Computed values

DFT-HSE06 gives a nanosheet of ordered W0.5Mo0.5S2 (+1.5% uniaxial strain in its plane, at right angles to a shortest lattice vector) a valence band maximum below the vacuum level of 6.26 eV.

DFT-PBEsol predicts that YSc2InN4 (No. 139) has an atomic volume of 12.4 Å3/atom.

DFT-PBE gives Ti2NbCN2 (No. 164) (-3% biaxial strain in the (0001) plane) (remark: doubtful: the k-mesh, or the interpolation on it, may be too coarse) a density of states within about 0.2 eV of the Fermi energy of 0.373 states/eV per atom.

PBE+D3 predicts that GaAl3N4 (P-43m) (+1.6% biaxial strain in the (001) plane, other dimensions held) has an average electron effective mass of 0.35 mₑ.